Within G0W0 from r2SCAN, CaPb₂CdTe₂O₁₂ (P3̄) is found to have a calculated band gap by G0W0 of 3.15 eV.

TiSe2S (P21/m) was studied in DFT-HSE06, where its calculated band gap equals 0.87 eV.

Within DFT-r2SCAN, NiHf₃S₆ (P2₁/m) is found to have a formation energy of -1.62 eV/atom.

Within DFT-r2SCAN, the (211) surface of Pt₃Ge (I4/mcm) is found to have a surface energy of 1.48 J/m2.

Within r2SCAN+U, strontium ferrate(IV) (SrFeO₃) (P6₃/mmc) is found to have a density of 5.39 g/cm³, an energy above competing phases of 27 meV/atom and a states at Fermi level of 0.20 per eV per atom. When SrFeO3 (perovskite, Pm-3m) is measured, the density is 5.488 g/cm³ (from unit-cell volume).

YCoGeO₅ (Pbam) was studied in DFT-r2SCAN, where its formation energy equals -2.38 eV/atom.

The (120) surface of vanadium dioxyfluoride (VO₂F) (P2₁2₁2₁) was studied in r2SCAN+rVV10, where its surface energy equals 0.34 J/m2.

A neutral vacant Ga site in gallium arsenide (GaAs) was studied in DFT-r2SCAN, where its change of the net moment by a vacancy equals 0.00 μB.